Calculated properties

pristine Ru(0001), surface Ru atom (bonded to H and 9 Ru; level with the adsorbate-free surface's top heavy atom; one of 2 alike) beside reacted PhSH (split into C6H5S (on Ru) and H (on Ru)), coverage 0.99 per nm² by r2SCAN+rVV10 (remark: other products may be lower) → bonded Ru–H distance 1.92 Å, minimum Ru–Ru bond length 2.55 Å, longest Ru–Ru bond length 2.79 Å
clean RuAl(110) surface, surface Ru atom (bonded to H, 6 Al and 4 Ru; level with the adsorbate-free surface's top heavy atom; one of 2 alike) beside reacted Ru(EtCp)2 (split into C14H17Ru (on Al and Ru) and H (on Ru)), coverage 1.00 per nm² by r2SCAN+rVV10 (remark: other products may be lower) → bonded Ru–H distance 1.79 Å, minimum Ru–Al bond length 2.57 Å, length of the longest ruthenium–aluminum bond 2.61 Å, minimum Ru–Ru bond length 2.93 Å, longest Ru–Ru bond length 3.06 Å
clean NiSi(010) (Pnma setting, b the shortest axis), Ru atom (in C10H10Ru; bonded to H and 9 C, and to Si of the surface) of reacted RuCp2 (rearranged), coverage 0.89 per nm² by r2SCAN+rVV10 (remark: the thin slab distorts; the surface is metastable, as it has a lower form; other products may be lower) → bonded Ru–H distance 1.68 Å, minimum Ru–C bond length 2.16 Å, length of the longest ruthenium–carbon bond 2.31 Å, length of the Ru-Si bond to the substrate 2.79 Å, z coordinate relative to the highest non-hydrogen atom of the slab without adsorbate 2.5 Å